formula	case	method	vacuum level shift on adsorption [eV]
BF3 adsorbed on Si(100)-(2×1), with one OH and one H on each dimer, and every OH on the same side of the row	coverage 0.85 per nm², intact	r²SCAN+rVV10	0.65